DFT results

At the PBE level, B6Sr in Pm-3m shows a shear modulus of 110.4 GPa and a Young's modulus of 265 GPa.
At the r2SCAN level, EuF6Th in P-6m2 shows a computed band gap of 0.00 eV.
According to HSE06, BaMn2N2 in I4/mmm has a band gap by HSE06 of 1.31 eV.
According to r2SCAN, Y2CuGe2 in C2/m has a formation energy of -0.80 eV/atom.
At the r2SCAN+U level, SrNb2O6 in Amm2 shows a density of 4.93 g/cm³. When SrNb2O6 (monoclinic, P21/c) is measured, the density is 5.11 g/cm³ (298 K).
According to HSE06, Ca4La2SiTe5 in P-3m1 has a computed least direct gap of 0.55 eV.
According to r2SCAN+rVV10, ClMn2P in P-6m2 has a density of 4.06 g/cm³ and a cohesive energy of 3.72 eV/atom.
At the r2SCAN+D4 level, BiBrCl2 in Pnma shows a volume of 28.7 Å³/atom.